Calculated properties

- tetragonal ClIO2Sc2 [No. 99]: r²SCAN+D4, averaged at 300 K mean hole mass 0.59 mₑ
- smithsonite (zinc carbonate): a calculation of effective masses (r²SCAN on HSE06's structure, without spin-orbit coupling) mean hole mass 1.84 mₑ, density-of-states mass of the electrons 1.15 mₑ, electron mass in the lightest direction 0.57 mₑ, electron mass in the heaviest direction 1.26 mₑ, electrons' distance to the next band at their edge 0.54 eV, density-of-states mass of the holes 5.83 mₑ
- orthorhombic lanthanum orthoantimonate [No. 36]: a calculation of effective masses (r²SCAN on HSE06's structure, without spin-orbit coupling) mean hole mass 3.14 mₑ, density-of-states mass of the electrons 0.65 mₑ, electron mass in the lightest direction 0.44 mₑ, electron mass in the heaviest direction 1.49 mₑ, electrons' distance to the next band at their edge 1.76 eV, density-of-states mass of the holes 9.59 mₑ
- Mg2CdAs2 [P-3m1]: r²SCAN+rVV10, averaged at 300 K mean hole mass 0.43 mₑ